1. ZnCo2Ti3 in P4/mmm: r²SCAN average QTAIM atomic volume of Ti 10.6 Å³, average QTAIM atomic volume of Co 17.2 Å³, average QTAIM atomic volume of Zn 17.9 Å³
2. TaTiCrO6 in P-31c: r²SCAN+U average QTAIM atomic volume of Cr 8.1 Å³, average QTAIM atomic volume of Ti 6.7 Å³, average QTAIM atomic volume of Ta 8.9 Å³, average QTAIM atomic volume of O 11.9 Å³
3. CrUO4 (chromium monouranate) in Pbcn: r²SCAN+U average QTAIM atomic volume of Cr 7.6 Å³, average QTAIM atomic volume of U 15.4 Å³, average QTAIM atomic volume of O 12.6 Å³
4. Ag2PbGeS4 in Ama2: r²SCAN average QTAIM atomic volume of Ag 20.6 Å³, average QTAIM atomic volume of Pb 25.1 Å³, average QTAIM atomic volume of Ge 12.5 Å³, average QTAIM atomic volume of S 25.9 Å³